Al2CuPd2Y3Mg (010) (space group Amm2), 12.3 Å film by vdW-DF-C09 => N(E) within ~0.2 eV of E_F 0.672 states/eV per atom
K2NiF4-type CoK2F4 by MS-B86bl => N(E) within ~0.2 eV of E_F 0.564 states/eV per atom, spin polarisation in the vicinity of the Fermi level -100 %, largest atomic spin magnetic moment 2.735 μB
AlCu3Ti2 (010) (space group Cmmm), 6.3 Å film by r²SCAN => N(E) within ~0.2 eV of E_F 0.724 states/eV per atom, spin polarisation in the vicinity of the Fermi level 14.32 %, largest atomic spin magnetic moment 0.593 μB
Ga2Ba3 (space group C2/c) by rev-vdW-DF2 => N(E) within ~0.2 eV of E_F 0.642 states/eV per atom
Ni5Ta2 (010) (space group Ibam), 10.9 Å film by MS0 => N(E) within ~0.2 eV of E_F 0.919 states/eV per atom
Cu2Ba3Si4 (001) (space group C2/m), 8.7 Å film by WC => N(E) within ~0.2 eV of E_F 0.736 states/eV per atom
GaFe4Hf5 (101) (space group P4/mmm), 9.2 Å film by PBEsol (remark: doubtful) => N(E) within ~0.2 eV of E_F 0.798 states/eV per atom, spin polarisation in the vicinity of the Fermi level -1.00 %, largest atomic spin magnetic moment 1.813 μB
VS (space group Pnma), (010) surface, 4.7 Å film by PBEsol => N(E) within ~0.2 eV of E_F 0.481 states/eV per atom, spin polarisation in the vicinity of the Fermi level 4.38 %, largest atomic spin magnetic moment 1.089 μB
AgAu3 (space group P-6m2) by PBEsol => N(E) within ~0.2 eV of E_F 0.300 states/eV per atom, average Fermi velocity 12.19 10⁵ m/s
Ru3Mn (space group Pmmn) by PBEsol => N(E) within ~0.2 eV of E_F 0.915 states/eV per atom
CoNb4As (101) (space group P4/mcc), 3.9 Å film by r2SCAN+rVV10 => N(E) within ~0.2 eV of E_F 0.857 states/eV per atom
ordered ScTe0.5S0.5 (11-20) (space group R3m), 3.8 Å film by r²SCAN => N(E) within ~0.2 eV of E_F 0.928 states/eV per atom
Ag3SF2 (010) (space group Immm), 9.8 Å film by r2SCAN+SOC => N(E) within ~0.2 eV of E_F 0.272 states/eV per atom
Sn3GaPt2Ca2 (010) (space group Cm), 8.7 Å film by HSE06 => N(E) within ~0.2 eV of E_F 0.327 states/eV per atom
Ni3PdSc4 (space group R-3m) by HSEsol => N(E) within ~0.2 eV of E_F 0.535 states/eV per atom
AlAu2Ti5 (100) (space group I4/mmm), 8.0 Å film by HSEsol => N(E) within ~0.2 eV of E_F 0.572 states/eV per atom
Zr2TiN (space group Immm), (010) surface, 8.1 Å film by r2SCAN+SOC => N(E) within ~0.2 eV of E_F 0.776 states/eV per atom
WRh2O6 (001) (space group P42/mnm), 9.0 Å film by BLYP => N(E) within ~0.2 eV of E_F 0.482 states/eV per atom
RhRuCaC2 (space group I-4m2) by rev-vdW-DF2 => N(E) within ~0.2 eV of E_F 0.348 states/eV per atom
CoBaSi2, slab model of the (100) surface, about 10 Å thick (on the ordered crystal's own axes), with Ca for the outermost Ba by r²SCAN => N(E) within ~0.2 eV of E_F 0.668 states/eV per atom
YCuMnTe3 (space group Cmcm), sheet, 2 layers by r2SCAN+rVV10 => N(E) within ~0.2 eV of E_F 0.059 states/eV per atom, spin polarisation in the vicinity of the Fermi level 19.35 %, largest atomic spin magnetic moment 4.300 μB
Ag4Pd5Pt (space group P4/mmm) by r2SCAN+SOC (remark: doubtful) => N(E) within ~0.2 eV of E_F 0.651 states/eV per atom
CrGe2 (001) (space group Pnma), 16.3 Å film by PBEsol => N(E) within ~0.2 eV of E_F 0.442 states/eV per atom, spin polarisation in the vicinity of the Fermi level -1.93 %, largest atomic spin magnetic moment 2.677 μB
Co4Ni, (110) film, about 8 Å thick ({210} on the underlying cubic axes), with Fe for the outermost Co by PBEsol => N(E) within ~0.2 eV of E_F 1.125 states/eV per atom, spin polarisation in the vicinity of the Fermi level -66.18 %, largest atomic spin magnetic moment 2.939 μB
Hg2La, slab model of the (11-20) surface, about 8 Å thick by r²SCAN => N(E) within ~0.2 eV of E_F 0.909 states/eV per atom
Al2NiTb (001) (space group Cmcm), 3.4 Å film by PBEsol => N(E) within ~0.2 eV of E_F 2.608 states/eV per atom, spin polarisation in the vicinity of the Fermi level -63.87 %, largest atomic spin magnetic moment 5.738 μB
Sr2PdAg, (110) film, about 13 Å thick, with Cu for the outermost Ag by GAM (remark: doubtful) => N(E) within ~0.2 eV of E_F 0.496 states/eV per atom
Co3Si (100) (space group I4/mmm), 7.1 Å film by r²SCAN => N(E) within ~0.2 eV of E_F 0.779 states/eV per atom, spin polarisation in the vicinity of the Fermi level -55.29 %, largest atomic spin magnetic moment 1.882 μB
RuIrO4 (space group Cmmm) by r²SCAN => N(E) within ~0.2 eV of E_F 0.433 states/eV per atom
Mg3Si2, slab model of the (100) surface, about 8 Å thick by PBEsol => N(E) within ~0.2 eV of E_F 0.291 states/eV per atom
Au2Pd2Ca7 (010) (space group Imm2), 22.9 Å film by r²SCAN => N(E) within ~0.2 eV of E_F 0.523 states/eV per atom
Mn2NbZr (110) (space group P4/mmm), 8.7 Å film by optPBE-vdW => N(E) within ~0.2 eV of E_F 1.026 states/eV per atom, spin polarisation in the vicinity of the Fermi level -40.26 %, largest atomic spin magnetic moment 1.797 μB